Within r²SCAN, tetragonal Hf₃Fe₂Zn (P4/mmm) is found to have a largest spin moment within a sphere of 1.40 μB.
monoclinic CsTiBr₃ (C2/m) was studied in r²SCAN+U+rVV10, where its largest spin moment within a sphere equals 1.67 μB.
triclinic NaTl₂TiCl₆ (P1̄) was studied in r²SCAN+U+rVV10, where its largest spin moment within a sphere equals 0.83 μB.
orthorhombic TlFeF₃ (Cmmm) was studied in r²SCAN+U, where its largest spin moment within a sphere equals 3.49 μB.
Within r²SCAN+U, tetragonal AgCuPO₄ (I4̄) is found to have a largest spin moment within a sphere of 0.71 μB.
orthorhombic V₃O₂F₅ (Immm) was studied in r²SCAN+U, where its largest spin moment within a sphere equals 1.55 μB and its best other order less best altermagnet equals -9.2 meV per magnetic atom.
trigonal FeNb₂S₄ (P3̄m1) was studied in r²SCAN+rVV10, where its largest spin moment within a sphere equals 3.14 μB.
trigonal V₃CrIn₂C₂ (P3m1) was studied in r²SCAN, where its largest spin moment within a sphere equals 1.89 μB.
Within r²SCAN, tetragonal ZrTi₂Al₂ (P4/mbm) is found to have a largest spin moment within a sphere of 0.87 μB.
GdCu3Fe4O12 (Im-3) was studied in r²SCAN+U, where its largest spin moment within a sphere equals 6.93 μB.
tetragonal Pt₂VAl (P4/mmm) was studied in r²SCAN, where its largest spin moment within a sphere equals 1.84 μB.
Within r²SCAN+rVV10, Y2MnCo (R3m) is found to have a largest spin moment within a sphere of 2.65 μB.